Simulation summary

We ran RPBE on a freestanding sheet of Cr3Te4 and found that its density of states within about 0.2 eV of the Fermi energy is 0.495 states/eV per atom, its spin polarisation near the Fermi level is 94.48 % and its largest local spin magnetic moment μ_spin is 3.647 μ_B. We ran DFT (r2SCAN) on Ba2TaRuO6 in P4/mmm (-3% uniaxial strain along [100], other dimensions held) and found that its density of states within about 0.2 eV of the Fermi energy is 0.186 states/eV per atom, its spin polarisation near the Fermi level is -76.65 %, its largest local spin magnetic moment μ_spin is 0.808 μ_B, its strain energy E_s is 14.83 meV per atom and its uniaxial stress (tension positive) is -11.78 GPa. When a sheet of NbMoS3Se (-0.5% biaxial strain in its plane) is calculated with PW91, the density of states within about 0.2 eV of the Fermi energy is 0.599 states/eV per atom. When Ag3As in Pmm2, orthorhombic is calculated with DFT-PBEsol, the density of states within about 0.2 eV of the Fermi energy is 0.298 states/eV per atom and the average electron speed at the Fermi level is 7.699 10⁵ m/s. When C2NbSi in P6_3mc, hexagonal (at 20 GPa) is calculated with optB88-vdW, the density of states within about 0.2 eV of the Fermi energy is 0.450 states/eV per atom. We ran DFT (LDA) on AgW in Pm-3m, cubic (at 4 GPa) and found that its density of states within about 0.2 eV of the Fermi energy is 1.186 states/eV per atom and its average electron speed at the Fermi level is 4.065 10⁵ m/s. We ran DFT-PBE on CaCu5-type LaNi5 (+1% biaxial strain in the (0001) plane) and found that its density of states within about 0.2 eV of the Fermi energy is 1.097 states/eV per atom, its spin polarisation near the Fermi level is -14.13 % and its largest local spin magnetic moment μ_spin is 0.238 μ_B. We ran rSCAN on C3NTi4 in R-3m, rhombohedral (+0.75% biaxial strain in the (0001) plane) and found that its density of states within about 0.2 eV of the Fermi energy is 0.192 states/eV per atom. When HfMo2N4W in P3m1, trigonal is calculated with DFT-PBEsol, the density of states within about 0.2 eV of the Fermi energy is 0.357 states/eV per atom. We ran WC on Br2P2PtV2 in C2/m, monoclinic and found that its density of states within about 0.2 eV of the Fermi energy is 0.517 states/eV per atom. We ran DFT (r2SCAN) on TaNbC2 in P4/mmm (at 2.5 GPa) and found that its density of states within about 0.2 eV of the Fermi energy is 0.321 states/eV per atom and its average electron speed at the Fermi level is 9.019 10⁵ m/s. We ran optB88-vdW on Ge2MoSi2W in Cm, monoclinic (+2.4% biaxial strain in the (010) plane, other dimensions held) and found that its density of states within about 0.2 eV of the Fermi energy is 0.198 states/eV per atom. We ran DFT-PBEsol on Cr3W4 in C2/m, monoclinic and found that its density of states within about 0.2 eV of the Fermi energy is 0.669 states/eV per atom. We ran DFT-PBE on HgLaTe2 in R-3m, rhombohedral and found that its density of states within about 0.2 eV of the Fermi energy is 0.666 states/eV per atom and its average electron speed at the Fermi level is 3.300 10⁵ m/s. When L10 PtZn is calculated with DFT-PBE, the density of states within about 0.2 eV of the Fermi energy is 0.222 states/eV per atom and the average electron speed at the Fermi level is 11.04 10⁵ m/s. We ran GFN1-xTB (tight binding) on B3FeN4 in P-6m2, hexagonal (at 1 GPa) and found that its density of states within about 0.2 eV of the Fermi energy is 0.139 states/eV per atom. When CSi in P6_3/mmc, hexagonal is calculated with DFT (r2SCAN), the density of states within about 0.2 eV of the Fermi energy is 0.105 states/eV per atom. When Pb3Si5 in Amm2, orthorhombic (+2.4% shear strain between [001] and [010]) is calculated with AM05, the density of states within about 0.2 eV of the Fermi energy is 0.286 states/eV per atom, the strain energy E_s is 0.961 meV per atom and the stress in shear is 0.487 GPa. We ran DFT (LDA) on CoNi2Si6 in Immm (-1.5% biaxial strain in the (001) plane) and found that its density of states within about 0.2 eV of the Fermi energy is 0.139 states/eV per atom, its strain energy E_s is 6.388 meV per atom and its average in-plane stress (σ_xx + σ_yy)/2 (tensile > 0) is -5.436 GPa. When B27 SiTi (-1.5% uniaxial strain along [100]) is calculated with DFT-PBEsol, the density of states within about 0.2 eV of the Fermi energy is 0.291 states/eV per atom, the strain energy E_s is 1.884 meV per atom and the uniaxial stress (tension positive) is -2.698 GPa. When Ge3Sn4 in C2/m, monoclinic is calculated with DFT-PBE (remark: doubtful), the density of states within about 0.2 eV of the Fermi energy is 0.472 states/eV per atom. We ran PW91 on A15 V3Si in Pm-3n (-1% biaxial strain in the (001) plane) and found that its density of states within about 0.2 eV of the Fermi energy is 1.444 states/eV per atom. We ran rSCAN on MoS4Ta in P-6m2, hexagonal (-1.5% biaxial strain in the (0001) plane) and found that its density of states within about 0.2 eV of the Fermi energy is 0.375 states/eV per atom. When BiO2SbTe2 in Cmmm, orthorhombic (at 1.5 GPa) is calculated with PBE+D4, the density of states within about 0.2 eV of the Fermi energy is 0.352 states/eV per atom. When Ta4Ge3C in Pm is calculated with DFT-PBE, the density of states within about 0.2 eV of the Fermi energy is 0.510 states/eV per atom. We ran DFT-PBE on Co3Ir2Ni in C2/m, monoclinic (-1.2% uniaxial strain along [001]) and found that its density of states within about 0.2 eV of the Fermi energy is 1.283 states/eV per atom, its spin polarisation near the Fermi level is -16.95 % and its largest local spin magnetic moment μ_spin is 1.596 μ_B. When Al2PbZr in Pmm2, orthorhombic is calculated with DFT-PBE, the density of states within about 0.2 eV of the Fermi energy is 0.459 states/eV per atom. When S2Ti in P-3m1, trigonal is calculated with GFN1-xTB (tight binding) (remark: doubtful: it relaxed to a cell whose proportions differ from the given one's by over 8%), the density of states within about 0.2 eV of the Fermi energy is 0.361 states/eV per atom, the average electron speed at the Fermi level is 0.994 10⁵ m/s, the arithmetic mean of the Voigt and Reuss shear moduli is 15.53 GPa, the Hill Young's modulus E_H is 42.00 GPa, the energy per atom referenced to the Fd-3m structure is -43.05 meV per atom and the Poisson's ratio (Voigt–Reuss–Hill average) is 0.352. When CuLi2RbS2 in P-6m2, hexagonal is calculated with DFT-PBEsol (remark: doubtful), the density of states within about 0.2 eV of the Fermi energy is 0.042 states/eV per atom. When AuCu in Pm-3m, cubic is calculated with MS2, the density of states within about 0.2 eV of the Fermi energy is 0.320 states/eV per atom. When a freestanding sheet of MoO6Te (+4.5% biaxial strain in its plane) is calculated with DFT-PBE, the density of states within about 0.2 eV of the Fermi energy is 0.318 states/eV per atom, the strain energy E_s is 21.12 meV per atom and the mean normal membrane stress (tension positive) is 3.096 N/m. When MoReS2Se2 in P3m1, trigonal is calculated with WC, the density of states within about 0.2 eV of the Fermi energy is 0.474 states/eV per atom.